DFT results

When Sb3O5F3 (P1) is calculated with r2SCAN+D4, the density is 5.39 g/cm^3 and the ΔE vs. competing phases is 29 meV/atom.
When Nb2VSiC (Cmcm) is calculated with r²SCAN, the density is 6.78 g/cm^3, the ΔE vs. competing phases is 50 meV/atom, the cohesive energy per atom is 6.62 eV per atom and the DOS at EF is 0.47 per eV per atom.
We ran r²SCAN on MnPdAs (P-62m) and found that its density is 8.11 g/cm^3, its ΔE vs. competing phases is 30 meV/atom, its cohesive energy per atom is 3.83 eV per atom and its DOS at EF is 0.29 per eV per atom.
When WMo3C4 (P-6m2) is calculated with r²SCAN, the density is 10.41 g/cm^3, the ΔE vs. competing phases is 2 meV/atom and the DOS at EF is 0.18 per eV per atom.
When NaSn2Sb2 (R-3m) is calculated with r2SCAN+rVV10, the density is 5.52 g/cm^3, the ΔE vs. competing phases is -6 meV/atom, the cohesive energy per atom is 2.93 eV per atom and the DOS at EF is 0.42 per eV per atom.
We ran r²SCAN on K4CaZnSe4 (I222) and found that its density is 2.98 g/cm^3, its ΔE vs. competing phases is 57 meV/atom and its cohesive energy per atom is 3.13 eV per atom.
We ran r2SCAN+rVV10 on CsBiCdCl6 (P312) and found that its density is 3.50 g/cm^3, its ΔE vs. competing phases is 36 meV/atom and its cohesive energy per atom is 2.95 eV per atom.
When Na9Sn4 (P63/mmc) is calculated with r²SCAN, the density is 3.12 g/cm^3, the ΔE vs. competing phases is -1 meV/atom, the cohesive energy per atom is 2.00 eV per atom and the DOS at EF is 0.30 per eV per atom.
When Ba2LaAlO5 (Fmmm) is calculated with r²SCAN, the density is 6.07 g/cm^3 and the cohesive energy per atom is 6.11 eV per atom.
We ran r²SCAN on Hf4N5 (I4/m) and found that its density is 11.53 g/cm^3, its ΔE vs. competing phases is 33 meV/atom, its cohesive energy per atom is 7.34 eV per atom and its DOS at EF is 0.16 per eV per atom.
We ran r²SCAN on CsHgScSe3 (Cmcm) and found that its density is 5.68 g/cm^3, its ΔE vs. competing phases is 45 meV/atom and its cohesive energy per atom is 3.44 eV per atom.
We ran r2SCAN+rVV10 on NaMg5As (P4/nmm) and found that its density is 2.30 g/cm^3, its ΔE vs. competing phases is 85 meV/atom, its cohesive energy per atom is 2.15 eV per atom and its DOS at EF is 0.37 per eV per atom.
When CsNbN2 (I-42d) is calculated with r2SCAN+rVV10, the density is 5.05 g/cm^3, the ΔE vs. competing phases is -225 meV/atom and the cohesive energy per atom is 5.34 eV per atom.
We ran PBEsol on antiperovskite Ti3TlC and found that its density is 8.02 g/cm^3 and its DOS at EF is 0.83 per eV per atom.
We ran r²SCAN on LiGaF3 (P-1) and found that its density is 3.54 g/cm^3 and its cohesive energy per atom is 4.22 eV per atom.
When SbOBr (Pnma) is calculated with r2SCAN+rVV10, the density is 5.12 g/cm^3, the ΔE vs. competing phases is 1 meV/atom and the cohesive energy per atom is 3.50 eV per atom.
When GeHPO3 (Pc) is calculated with r²SCAN, the density is 2.61 g/cm^3 and the cohesive energy per atom is 4.56 eV per atom.
When D88 Mo5Si3 is calculated with r²SCAN, the density is 8.13 g/cm^3, the ΔE vs. competing phases is 101 meV/atom, the cohesive energy per atom is 5.57 eV per atom and the DOS at EF is 0.84 per eV per atom. When it is measured, the density is 8.17 g/cm³ (hexagonal, stabilized by carbon).
When Cs3NbSe2S2 (Fmm2) is calculated with r2SCAN+rVV10, the density is 3.90 g/cm^3, the ΔE vs. competing phases is 44 meV/atom and the cohesive energy per atom is 4.00 eV per atom.
We ran r2SCAN+rVV10 on Zr2SiAsPo2 (P-4m2) and found that its density is 7.90 g/cm^3, its ΔE vs. competing phases is 40 meV/atom, its cohesive energy per atom is 4.93 eV per atom and its DOS at EF is 0.23 per eV per atom.
When Y3C (C2/m) is calculated with r2SCAN+rVV10, the density is 4.49 g/cm^3, the ΔE vs. competing phases is 54 meV/atom, the cohesive energy per atom is 5.45 eV per atom and the DOS at EF is 0.75 per eV per atom.
We ran optB86b-vdW on TaW2SbS6 (C2/m) (NSP calculation) and found that its density is 7.22 g/cm^3 and its DOS at EF is 0.051 per eV per atom.
When LiAg2GaF6 (Fm-3m) is calculated with r²SCAN, the density is 5.84 g/cm^3, the ΔE vs. competing phases is 9 meV/atom and the cohesive energy per atom is 3.84 eV per atom.
We ran r²SCAN on SrRh2P2 (I4/mmm) and found that its density is 6.38 g/cm^3, its ΔE vs. competing phases is 50 meV/atom and its DOS at EF is 0.60 per eV per atom.